MnRu deposited on amorphous SiO2 by r2SCAN meta-GGA (remark: a learned potential made the glass) => effective work function 4.29 eV, work function of the parted electrode 4.47 eV, unrelaxed work of separation 0.867 J/m²